Within the learned potential PET-MAD, BaPdGa (P2$_{1}$3) is found to have a ΔE$_{MLIP}$ (lowest alternative structure found minus the crystal, each at its MLIP-relaxed geometry) of 71 meV atom⁻¹.
CaThIr(201) (Pnma) was studied in r2SCAN+rVV10, where its vacuum work function equals 2.9 eV.
Within PBE, Ti Σ7(21-30) GB + Ni + Re is found to have an excess energy per unit grain boundary area of -0.339 J/m^2, an interface separation work (W$_{sep}$) of 3.53 J/m^2 and a solute segregation energy of -1.09 eV per solute.
HgS$_{2}$O$_{7}$(010) (P2$_{1}$/c) was studied in HSE06, with the vacuum from r2SCAN+rVV10, where its ionisation energy calculated with HSE06 equals 9.72 eV and its E$_{vac}$ − E$_{CBM}$ (HSE06, most stable face) equals 5.17 eV.
Within HSE06 with charge correction, and PBE+U band edges corrected to HSE06, As in Ga30In6N36 is found to have a trap energy E$_{T}$ − E$_{V}$ of 0.5561 eV and an E$_{em}$ of 1.78 eV.
ordered W$_{0.5}$Mo$_{0.5}$O$_{3}$ (P2$_{1}$) was studied in HSE, where its calculated direct gap E$_{g}$^dir equals 3.17 eV.
Within B3LYP-D3(BJ), B(iPr)(SMe)2, 250 °C is found to have a ΔE of reaction on oxide of -0.61 eV.
Within r2SCAN+rVV10, CrWO$_{6}$ (P2$_{1}$) is found to have a total magnetic moment per atom of 0.0 Bohr magnetons per atom.
Ti$_{4}$Bi$_{2}$H(001) (I4/mmm) was studied in r2SCAN+rVV10, where its vacuum work function equals 3.5 eV.
Within r2SCAN+rVV10, Sc$_{2}$RuAl (Fm-3m) is found to have a total magnetic moment per atom of 0.0 Bohr magnetons per atom.
TiMoS (P4/nmm) was studied in rev-vdW-DF2, where its volume per atom equals 16 Å3/atom.
Mn⁴⁺-activated Rb$_{2}$GeF$_{6}$ under a pressure of 7 GPa was studied in embedded-cluster CASCI(3,5) on r2SCAN orbitals, where its ²E level equals 1.821 eV, its ⁴T_2 Stokes shift equals 0.384 eV and its emission photon energy equals 1.821 eV.
Within r²SCAN, YZrV$_{2}$Si$_{2}$(001) (P4mm) is found to have a surface energy of 1.2 J/m^2.
CsBi$_{2}$F$_{7}$ (Pmmn) was studied in G0W0 with the Bethe-Salpeter equation (from r2SCAN), where its calculated optical band gap (G0W0-BSE) equals 5.87 eV, its lowest direct exciton energy (G0W0+BSE) equals 5.87 eV and its calculated exciton binding energy included in the optical gap equals 1.03 eV.
LuRu$_{3}$B$_{2}$ (P6/mmm) was studied in r²SCAN, where its mass per unit volume equals 10.75 g/cc, its ΔE vs. competing phases equals 27 meV atom⁻¹, its E$_{coh}$ equals 6.42 eV atom⁻¹ and its total DOS at the Fermi energy equals 0.57 per eV per atom.
cubic Laves phase CaNi$_{2}$ was studied in r²SCAN, where its volume per atom equals 15 Å3/atom.